| formula | symmetry | system | theory | remark | result |
|---|---|---|---|---|---|
| monoclinic HfO2 | P21/c | F on O's site next to Sr on Hf's site, charge -1, on the O site with 3 Hf at 2.04 to 2.14 Å | r2SCAN meta-GGA | - | Q_O (Bader, single atom at r = 3.1 Å from the defect centre) -1.31 e; Q_Hf (Bader, single atom at r = 3.1 Å from the defect centre) 2.65 e; 2-atom average of the O net atomic charge (Bader) at 3.3 Å from the defect center -1.35 e; Q_Hf (Bader, single atom at r = 3.4 Å from the defect centre) 2.63 e; 2-atom average of the O net atomic charge (Bader) at 3.5 Å from the defect center -1.32 e; O QTAIM charge (single atom, 3.6 Å from the defect centre, lower-valued of 2 site types there) -1.36 e |
| Si(110), with one H on each top Si atom | - | O atom (in C5H3F6O2; bonded to H and C; donating an H bond to O) of reacted hexafluoroacetylacetone (enol) (turned into C5H3F6O2 (with H from the slab, on Si)), coverage 0.80 per nm² | r²SCAN on r²SCAN+rVV10 geometries | other products may be lower | ground-state q_Bader(O) -1.17 e; Bader charge of O with the core hole (hole charge included) -0.76 e; increase in the adsorbate's Bader electron population with the core hole (an overestimate of the charge transfer) 0.11 |
| cubic Y2O3 | Ia-3 | Ca on Y's site, charge -1, on the Y site with 6 O at 2.28 Å, atom: O with 3 Y at 2.21 to 2.30 Å and 1 Ca at 2.37 Å, 2.4 Å from the defect | r2SCAN meta-GGA | - | O Bader charge q (ground state) -1.46 e; defect-induced change in the Bader charge on oxygen 0.01 e |
| alpha-Al2O3 | R-3c | La on Al's site next to La on Al's site, charge 0 | r2SCAN meta-GGA | - | Q_O (Bader, single atom at r = 1.4 Å from the defect centre) -1.51 e; Q_O (Bader, single atom at r = 1.8 Å from the defect centre) -1.59 e; Q_O (Bader, single atom at r = 2.2 Å from the defect centre) -1.62 e; Q_O (Bader, single atom at r = 2.4 Å from the defect centre) -1.66 e; Q_O (Bader, single atom at r = 2.8 Å from the defect centre) -1.58 e; Q_O (Bader, single atom at r = 2.9 Å from the defect centre) -1.58 e |
| amorphous Al₂O₃ layer between (110)-oriented tungsten electrodes with an additional 6.2 oxygen atoms per square nanometre | - | O atom (bonded to 3 Al at 1.78 to 1.92 Å; 2.5 Å from the defect's centre; 3.7 Å into the amorphous Al2O3 from the electrode's outer plane) at an O vacancy (1.4 Å outside the electrode's outer plane) in a stack | r2SCAN meta-GGA | one small model of the interface; the stack has a lower, rebuilt form | q_Bader(O) in the ground state -1.73 e; electron gain on the core-hole atom in bands within about 1 eV of the Fermi level 0.00 |
| ordered Hf₀.₅Zr₀.₅O₂ | Pc | complex of an yttrium-on-zirconium substitution and a scandium-on-hafnium substitution, polar orthorhombic phase, Hf and Zr in alternate (001) planes, charge 0, atom: O with 1 O at 1.49 Å, 1 Zr at 2.06 Å and 1 Sc at 2.17 Å, 2.2 Å from the defect | r2SCAN meta-GGA | - | O Bader charge q (ground state) -0.69 e |
| rhombohedral perovskite LAO | - | copper-on-aluminum substitution, charge +2 | r2SCAN meta-GGA | the ground state's spin is unsure | 6-atom average of the O net atomic charge (Bader) at 1.9 Å from the defect center -1.25 e; 8-atom average of the La net atomic charge (Bader) at 3.3 Å from the defect center 2.17 e; Q_Al (Bader, single atom at r = 3.8 Å from the defect centre) 2.52 e; Q_Al (Bader, single atom at r = 3.9 Å from the defect centre) 2.52 e; 2-atom average of the O net atomic charge (Bader) at 4.3 Å from the defect center -1.52 e |
| monoclinic zirconium dioxide | - | complex of a tantalum-on-zirconium substitution and a silicon-on-zirconium substitution, charge +1, atom: O with 1 Si at 1.69 Å and 3 Zr at 2.41 to 2.84 Å, 1.7 Å from the defect | r2SCAN meta-GGA | - | O Bader charge q (ground state) -1.52 e; defect-induced change in the Bader charge on oxygen -0.16 e |
| periclase (magnesium oxide) | - | complex of a boron-on-magnesium substitution and a boron-on-magnesium substitution, charge +2 | r2SCAN meta-GGA | - | 2-atom average of the O net atomic charge (Bader) at 3.9 Å from the defect center -1.66 e; 2-atom average of the Mg net atomic charge (Bader) at 4.1 Å from the defect center 1.66 e |
| (111) surface of TiN with a full oxygen overlayer where the next nitrogen layer would lie and hydrogen on every third oxygen atom | - | surface O atom (bonded to 3 Ti; accepting an H bond from N; 0.1 Å below the adsorbate-free surface's top heavy atom) beside reacted HfCp(NMe2)3 (turned into C11H24HfN3 (with H from the slab, with no bond to the surface)), coverage 0.62 per nm² | r²SCAN on r²SCAN+rVV10 geometries | an idealized termination; other products may be lower | ground-state q_Bader(O) -1.24 e |
| α-quartz silica | - | complex of a sulfur-on-oxygen substitution and an aluminum-on-silicon substitution, charge +3, atom: O with 1 Si at 1.77 Å, 1 S at 1.78 Å and 1 Al at 1.85 Å, 1.5 Å from the defect | r2SCAN meta-GGA | - | O Bader charge q (ground state) -1.38 e; defect-induced change in the Bader charge on oxygen 0.24 e |
| clean Cu₂O(111) | - | surface O atom (bonded to 3 Cu, and to B of the adsorbate; 0.1 Å below the adsorbate-free surface's top heavy atom) beside reacted B2H6 (rearranged), coverage 0.81 per nm² | r²SCAN on r²SCAN+rVV10 geometries | another termination may be more stable; the surface is metastable, as it has a lower form; includes a rearrangement of the slab; other products may be lower | ground-state q_Bader(O) -1.31 e; Bader charge of O with the core hole (hole charge included) -0.85 e |
| hexagonal lanthana | P3̄m1 | complex of an yttrium-on-lanthanum substitution and a strontium-on-lanthanum substitution, charge -1, atom: O with 1 Y at 2.22 Å, 2 La at 2.33 to 2.42 Å and 1 Sr at 2.45 Å, 2.2 Å from the defect | r2SCAN meta-GGA | - | O Bader charge q (ground state) -1.40 e; defect-induced change in the Bader charge on oxygen -0.04 e |
| hydroxylated anatase TiO2(001), with 4.7 terminal OH per nm² | - | O atom (bonded to C and Si, and to Ti of the surface; one of 2 alike) of intact adsorbed Si(nPr)(OMe)3, coverage 0.78 per nm² | r²SCAN on r²SCAN+rVV10 geometries | the real surface's full reconstruction is left out | ground-state q_Bader(O) -1.32 e; Bader charge of O with the core hole (hole charge included) -0.79 e; increase in the adsorbate's Bader electron population with the core hole (an overestimate of the charge transfer) 0.22 |
| hydroxylated β-Ga₂O₃(010) at a terminal OH coverage of 5.8 nm⁻² and a bridging OH coverage of 5.8 nm⁻² | - | surface O atom (bonded to 2 Ga, and to Al of the adsorbate; 1.8 Å below the adsorbate-free surface's top heavy atom) beside the adsorbed product of the step O-H* + AlMe2(OiPr) → O-AlMe(OiPr)* + CH4, coverage 0.73 per nm² | r²SCAN on r²SCAN+rVV10 geometries | the product may have lower forms | ground-state q_Bader(O) -1.40 e; Bader charge of O with the core hole (hole charge included) -0.82 e |
| Ta₂O₅ (amorphous, 4.7 surface OH per nm²) | - | surface O atom (bonded to H and Ta, and to Ti of the adsorbate; 1.1 Å below the adsorbate-free surface's top heavy atom) beside the adsorbed product of the step O-Ti(NMe2)3* + H2O → O-Ti(NMe2)2(OH)* + HNMe2 (earlier: Ti(NMe2)4 binds at O-H and loses NMe2 as HNMe2), coverage 0.79 per nm² | r²SCAN on r²SCAN+rVV10 geometries | one small patch, and a learned potential made the glass; the surface is metastable, as it has a lower form; the product may have lower forms | ground-state q_Bader(O) -1.31 e; Bader charge of O with the core hole (hole charge included) -0.81 e |